Simulation summary

crystal; case; functional; remark; result
Zn₂SnO₄ (P₄₁₂₂) with 12.5% of the Sn sites occupied by Mo (1.5×10²¹ cm⁻³); periodic dopants in the neutral charge state, lattice vectors of the r2SCAN-relaxed undoped host, spin-orbit effects omitted; HSE06 on r2SCAN geometries; not checked against measurements; theoretical undoped band-gap energy E_g0 3.226 eV
silicon-doped rutile GeO₂ (P42/mnm), 6.25% Ge-site substitution, 2.2×10²¹ cm⁻³; periodic dopants in the neutral charge state, lattice vectors of the r2SCAN-relaxed undoped host, spin-orbit effects omitted; r2SCAN; not checked against measurements; "theoretical undoped band-gap energy E_g0 2.453 eV; theoretical energy gap between the highest occupied and lowest unoccupied bands of the doped cell on the k-point mesh 2.461 eV"
zinc-blende SiC (3C, F-43m) with 3.12% Pb substitution on the C sublattice (1.5×10²¹ dopants/cm³); periodic dopants in the neutral charge state, lattice vectors of the r2SCAN-relaxed undoped host, spin-orbit effects omitted; r2SCAN; not checked against measurements; "theoretical undoped band-gap energy E_g0 1.720 eV; theoretical energy gap between the highest occupied and lowest unoccupied bands of the doped cell on the k-point mesh 0.094 eV"
SnO₂ (tetragonal, P42/mnm) with 4.17% Te occupancy of the Sn site (1.1×10²¹ cm⁻³); periodic dopants in the neutral charge state, lattice vectors of the r2SCAN-relaxed undoped host, spin-orbit effects omitted; HSE06 on r2SCAN geometries; not checked against measurements; "theoretical undoped band-gap energy E_g0 2.828 eV; theoretical energy gap between the highest occupied and lowest unoccupied bands of the doped cell on the k-point mesh 1.591 eV"
Fd-3m Ge_(1−x)Ti_x with x = 1.56% (6.8×10²⁰ substitutional Ti atoms per cm³); neutral dopants on a regular lattice, r2SCAN cell of the dopant-free crystal, SOC off, L valley used for the CBM; HSE06 on r2SCAN geometries; "not checked against measurements; the band edge that is followed isn't the host's outermost in this method"; theoretical undoped band-gap energy E_g0 0.734 eV
2H-MoTe2 (P63/mmc) with Os on 4.17% of the Mo sites (5.4×10²⁰ cm⁻³); bulk layered crystal, periodic array of neutral dopants, at the undoped r2SCAN+rVV10 lattice, site symmetry mm2, no spin-orbit coupling; LAK on r2SCAN+rVV10 geometries; not checked against measurements; theoretical undoped band-gap energy E_g0 0.942 eV
heavily Ge-doped γ-InSe (R3m), [Ge] = 1.1×10²¹ cm⁻³ (6.25% of In sites); layered bulk, q = 0 dopants in a periodic supercell, site adjacent to 3 Se and 1 In on the +z side of its layer, cell fixed at the host r2SCAN+rVV10 lattice, dopant site 3m, spin-orbit coupling not included; TASK on r2SCAN+rVV10 geometries; not checked against measurements; theoretical undoped band-gap energy E_g0 1.502 eV
InSb (F-43m) at a substitutional P doping level of 4.5×10²⁰ cm⁻³ (Sb-site dopant fraction x = 3.12%); periodically repeated neutral impurity, at the pure host's r2SCAN+rVV10 lattice constants, SOC not included; LAK on r2SCAN geometries; not checked against measurements; "theoretical undoped band-gap energy E_g0 0.346 eV; theoretical energy gap between the highest occupied and lowest unoccupied bands of the doped cell on the k-point mesh 0.281 eV"